Computed values

compound & symmetry & case & theory & remark & result & expt. \\
\hline
Pd₅SnSi & P4/mmm & substitutional Zn impurity at the Si site (Zn_Si), on 1 of 4 sublattice sites & HSE06 & - & substitutional energy 1.77 eV & - \\
La2Sn2O7 & Fd-3m & Na substituting for Sn, 1 in 8 & PBEsol & - & computed largest gap near EF 2.619 eV; computed HOMO-LUMO energy gap ΔEHL 0.000 eV & undoped La2Sn2O7 (pyrochlore, Fd-3m): band gap = 4.3 eV \\
CoPd₂Al₃ & P4/mmm & substitutional Fe impurity at the Co site (Fe_Co), on 1 of 4 sublattice sites & HSE06 & doubtful: the cell isn't fully relaxed & DOS within ~0.4 eV of EF 0.229 states/eV per atom; degree of spin polarisation around EF -8.05 %; net spin magnetic moment per cell 6.585 μ_B; largest atomic spin magnetic moment 2.011 μ_B & - \\
SrLa₂Bi₉ & P4/mmm & neutral vacant Bi site (Va_Bi) (site 3 of 4), 24-site supercell & HSE06 & - & DOS within ~0.4 eV of EF 0.468 states/eV per atom & - \\
InAl3PAs3 & P3m1 & (11-20) surface, 8.1 Å film & PBEsol & - & E_surf 0.64 J/m2 & - \\
Co3Pt5 & Cmmm & neutral Pt vacancy (site 3 of 3), 32-atom cell & r2SCAN & doubtful & DOS within ~0.4 eV of EF 0.812 states/eV per atom; degree of spin polarisation around EF -44.70 %; net spin magnetic moment per cell 32.7 μ_B & - \\
MnFeAl₂ & Cmcm & - & HSE06 & - & DOS within ~0.2 eV of EF 0.356 states/eV per atom; degree of spin polarisation around EF -42.09 %; largest atomic spin magnetic moment 3.537 μ_B & - \\
Rb4Au2SbBi & Amm2 & neutral Sb vacancy, 32-atom cell & r2SCAN & doubtful & net spin magnetic moment per cell 0.994 μ_B & - \\